Formula & System & Method & Remark & Result \\
\hline
the reaction Al(C2H5)3* → Al(C2H5)2* + C2H5* on Al/Sc-terminated Al3Sc(111) precovered with 10.3 Sc per nm² & 1.16 nm² cell & rev-vdW-DF2 & this method missed its lab check on clean surfaces' barriers; the saddle has no imaginary mode on a rigid slab; the surface itself rearranges; the program warned about an electronic state & energy of the transition state relative to the gas-phase reactant -2.27 eV; energy of the transition state less that on the clean surface, both relative to the gas -1.02 eV \\
Mo(110): cyclo[CH(CH3)CH2CH2CH2CH2CH2]* → cyclo[C(CH3)CH2CH2CH2CH2CH2]* + H* & - & RPBE//rev-vdW-DF2 & - & energy of the transition state relative to the gas-phase reactant 1.69 eV \\
reaction Ni(tmeda)Cl2* → Ni(CH3N(CH2)CH2CH2N(CH3)CH3)Cl2* + H* on Al/Ni-terminated NiAl(110) precovered with 12.2 Al per nm² & 1.64 nm² cell, tmeda: tetramethylethylenediamine & optB88-vdW//rev-vdW-DF2 & the same calculation in rev-vdW-DF2 missed its lab check on clean surfaces' barriers; only an estimate, as no saddle converged & energy of the transition state relative to the gas-phase reactant -1.39 eV \\
the reaction Rh(acac)(CO)2* → Rh(CO)2* + acac* on Rh(111) precovered with 5.1 O per nm² & 1.57 nm² cell, acac: acetylacetonate & RPBE//rev-vdW-DF2 & the barrier may be too high, as the path starts above the reactants' lowest state & energy of the transition state relative to the gas-phase reactant 1.40 eV; energy of the transition state less that on the clean surface, both relative to the gas 1.17 eV \\
the reaction CH3CH(CH3)OH* → CH3CH(CH3)O* + H* on Ru(0001) precovered with 1.9 (EtCp) per nm² & 1.59 nm² cell & rev-vdW-DF2 & this method missed its lab check on clean surfaces' barriers; any barrier to entering the layer is left out & energy of the transition state relative to the gas-phase reactant -0.29 eV \\
SiCl4(a) → SiCl3(a) + Cl(a) on the Ir(111) facet & - & RPBE//rev-vdW-DF2 & the saddle is mainly another motion than the bond's breaking & energy of the transition state relative to the gas-phase reactant 1.46 eV \\
SiBr3N(CH3)2* → N(CH3)2* + SiBr3* on Si-terminated NbSi2(10-12) & - & RPBE//rev-vdW-DF2 & - & energy of the transition state relative to the gas-phase reactant 1.89 eV \\
reaction H2* → 2 H* on Si-terminated tetragonal MoSi2(112) precovered with 16.9 F per nm² & simulation cell of 1.24 nm² in the surface plane & RPBE//rev-vdW-DF2 & the barrier may be too high, as the path starts above the reactants' lowest state; the surface itself rearranges; the layer rearranges into a higher form than its reference, and a lower one may exist; may include a further rebuilding of the surface; the saddle is mainly another motion than the bond's breaking & energy of the transition state relative to the gas-phase reactant 1.48 eV \\